First-principles data

* rupture of the Si-N bond of Si(NH2)3-N(SiH3)2 (cluster model of silicon nitride) in aqueous solution by H2O2 with its O-O bond kept, 1 M etchant, 3 more waters treated explicitly, associative channel: ωB97M-V/C-PCM//B3LYP-D4 (remark: this method missed its lab check; probably overstates the barrier, as another protonated group would leave first; rough, as its top isn't a saddle; ωB97M-V's Si-N barriers are far below those from measured etch rates) maximum Gibbs energy rise from the reactants or any on- or off-path minimum to a later transition state at 25 °C 83.7 kJ mol⁻¹, log10 of the pseudo-first-order Eyring rate constant per bond in s⁻¹ at 25 °C and 1 mol/L etchant -1.9
* aqueous cleavage of the Si-O bond of Si-OH at a corner of the cube Si8O12, whose other corners bear H (a cluster model of SiO2) by H3PO4, microsolvated by 3 extra waters, 1 mol/L etchant, associative route, not the most favorable path found: LC-ωPBE-D3(BJ)/SMD//B3LYP-D4 (remark: this method missed its lab check) largest free energy barrier at 25 °C measured from the reactants or any preceding minimum 73.0 kJ mol⁻¹
* oxidation of the Si–H bond in the SiGe cluster model Si(GeH3)3–H by ClO⁻ in water, 3 extra explicit H2O, [etchant] = 1 M, multistep oxidation pathway: LC-ωPBE-D3(BJ)/SMD//B3LYP-D4 (remark: this method missed its lab check; only the oxidant's O transfer was searched, and its Cl transfer may be much faster) largest free energy barrier at 25 °C measured from the reactants or any preceding minimum 128.1 kJ mol⁻¹, log10 of the pseudo-first-order Eyring rate constant per bond in s⁻¹ at 25 °C and 1 mol/L etchant -9.6
* pure-water hydrolysis of Si-O in Si(CH2CH2CF3)(OH)2-OSiH3, a cluster model of a low-κ film or a silane monolayer, associative mechanism, in pure water, 3 extra water molecules treated explicitly: r2SCAN-D4/SMD//B3LYP-D4 (remark: this method missed its lab check) largest free energy barrier at 25 °C measured from the reactants or any preceding minimum 89.8 kJ mol⁻¹, log10(k_Eyring/s⁻¹) per bond at 25 °C in pure water -2.9
* aqueous cleavage of the Si-Si bond of SiH-Si at a corner of a ten-atom cage cut from silicon and capped with H, as on a (111) face (a cluster model of silicon) by water (helped by H3PO4), microsolvated by 3 extra waters, 1 mol/L etchant, associative route, not the most favorable path found: PBE0-D3(BJ)/SMD//B3LYP-D4 (remark: this method missed its lab check) largest free energy barrier at 25 °C measured from the reactants or any preceding minimum 160.7 kJ mol⁻¹
* water-induced Mo–O bond scission in aqueous MoO2(OH)-OMoO2OH (a molecular model of MoO3), 3 extra explicit H2O, pure water, hydrolysis reaction: r2SCAN-D4/SMD//B3LYP-D4 (remark: this method missed its lab check; the metal has fewer neighbors than in many solids, so may react far more easily than its film; the metal may hold too few waters; ωB97M-V's barriers on metals are below measured ones; forms with a further bridge, which can be much lower, were left out) largest free energy barrier at 25 °C measured from the reactants or any preceding minimum 24.6 kJ mol⁻¹, log10(k_Eyring/s⁻¹) per bond at 25 °C in pure water 8.5
* In–As bond cleavage in In(OH)2(H2O)-AsH2 (a cluster model of InAs) by HF in aqueous solution, +2 explicit H₂O, c(etchant) = 1 mol/L, metal first coordinates the entering group, alternative to the most favorable path found: LC-ωPBE-D3(BJ)/SMD//B3LYP-D4 (remark: this method missed its lab check; rough, as a constrained structure stands in for a saddle; the metal has fewer neighbors than in many solids, so may react far more easily than its film; the metal may hold too few waters; ωB97M-V's barriers on metals are below measured ones) largest free energy barrier at 25 °C measured from the reactants or any preceding minimum 87.8 kJ mol⁻¹
* the aqueous oxidation of the Cd-S bond of Cd(OH)(H2O)2-SH (a cluster model of CdS) by Br2, 3 further explicit waters, etchant at 1 mol/L, multistep oxidation: ωB97M-V/SMD//B3LYP-D4 (remark: this method missed its lab check; the metal has fewer neighbors than in many solids, so may react far more easily than its film; the metal may hold too few waters; ωB97M-V's barriers on metals are below measured ones) largest free energy barrier at 25 °C measured from the reactants or any preceding minimum 37.2 kJ mol⁻¹, log10 of the pseudo-first-order Eyring rate constant per bond in s⁻¹ at 25 °C and 1 mol/L etchant 6.3
* the aqueous cleavage of the Si-O bond of SiF3-OSi(OH)3 (a cluster model of SiO2) by acid hydrolysis with H3O⁺, 6 further explicit waters, etchant at 1 mol/L, associative path: ωB97M-V/SMD//B3LYP-D4 (remark: this method missed its lab check; probably too high, as the hydronium must stay beside the bond) largest free energy barrier at 25 °C measured from the reactants or any preceding minimum 45.1 kJ mol⁻¹, log10 of the pseudo-first-order Eyring rate constant per bond in s⁻¹ at 25 °C and 1 mol/L etchant 4.9, base-10 logarithm of the second-order rate constant per bond in L/(mol·s) from the Eyring equation at 25 °C and infinite dilution 4.9
* HO2⁻ cleavage of the Si–N bond in Si(NHSiH3)F2–NHSiH3 (Si3N4 cluster model) in aqueous solution, without O–O bond scission, 1 M etchant, 3 more waters treated explicitly, associative channel: ωB97M-V/SMD//B3LYP-D4 (remark: this method missed its lab check; ωB97M-V's Si-N barriers are far below those from measured etch rates) largest free energy barrier at 25 °C measured from the reactants or any preceding minimum 46.4 kJ mol⁻¹, log10 of the pseudo-first-order Eyring rate constant per bond in s⁻¹ at 25 °C and 1 mol/L etchant 4.7
* the aqueous cleavage of the Ti-O bond of Ti(OH)3-OTi(OH)3 (a cluster model of TiO2) by water, 6 further explicit waters, in pure water, hydrolysis: PBE0-D3(BJ)/SMD//B3LYP-D4 (remark: this method missed its lab check; the metal has fewer neighbors than in many solids, so may react far more easily than its film; the metal may hold too few waters; ωB97M-V's barriers on metals are below measured ones; forms with a further bridge, which can be much lower, were left out) largest free energy barrier at 25 °C measured from the reactants or any preceding minimum 42.2 kJ mol⁻¹, log10(k_Eyring/s⁻¹) per bond at 25 °C in pure water 5.4
* aqueous-phase H2O + Si(OH)3-Si(OH)3 step cleaving the Si-Si bond (cluster representation of silicon), associative mechanism, in pure water, 3 extra water molecules treated explicitly: ωB97M-V/SMD//B3LYP-D4 (remark: this method missed its lab check) largest free energy barrier at 25 °C measured from the reactants or any preceding minimum 107.5 kJ mol⁻¹, log10(k_Eyring/s⁻¹) per bond at 25 °C in pure water -6.0
* the aqueous oxidation of the Si-Ge bond of Si(GeH3)(SiH3)(OH)-GeH3 (a cluster model of SiGe) by HO2⁻, 3 further explicit waters, etchant at 1 mol/L, multistep oxidation: LC-ωPBE-D3(BJ)/SMD//B3LYP-D4 (remark: this method missed its lab check; ωB97M-V's barriers for Ge and SiGe are far above those from measured etch rates) largest free energy barrier at 25 °C measured from the reactants or any preceding minimum 57.3 kJ mol⁻¹, log10 of the pseudo-first-order Eyring rate constant per bond in s⁻¹ at 25 °C and 1 mol/L etchant 2.7
* H3PO4-induced Si-Cl cleavage in Si(SiH3)3-Cl (halogen-etched Si cluster model, aqueous), 1 M etchant, 3 more waters treated explicitly, associative channel: r2SCAN-D4/SMD//B3LYP-D4 (remark: this method missed its lab check; rough, as its top isn't a saddle) largest free energy barrier at 25 °C measured from the reactants or any preceding minimum 48.6 kJ mol⁻¹, log10 of the pseudo-first-order Eyring rate constant per bond in s⁻¹ at 25 °C and 1 mol/L etchant 4.3
* Al–P bond cleavage in AlCl2(H2O)-PH2 (a cluster model of AlP) by HF in aqueous solution, extra explicit waters: 3, etchant: 1 M, path: new group binds to the metal first: r2SCAN-D4/SMD//B3LYP-D4 (remark: this method missed its lab check; the metal has fewer neighbors than in many solids, so may react far more easily than its film; the metal may hold too few waters; ωB97M-V's barriers on metals are below measured ones) largest free energy barrier at 25 °C measured from the reactants or any preceding minimum 57.1 kJ mol⁻¹, log10 of the pseudo-first-order Eyring rate constant per bond in s⁻¹ at 25 °C and 1 mol/L etchant 2.8
* aqueous SiH2(GeH3)-GeH3 + OH⁻ reaction (Si–Ge cleavage, SiGe cluster model), microsolvated with 1 extra H2O, 1 mol·L⁻¹ etchant, associative (via adduct): PBE0-D3(BJ)/SMD//B3LYP-D4 (remark: this method missed its lab check; with so few waters the barrier may be far off; ωB97M-V's barriers for Ge and SiGe are far above those from measured etch rates) largest free energy barrier at 25 °C measured from the reactants or any preceding minimum 42.9 kJ mol⁻¹, log10 of the pseudo-first-order Eyring rate constant per bond in s⁻¹ at 25 °C and 1 mol/L etchant 5.3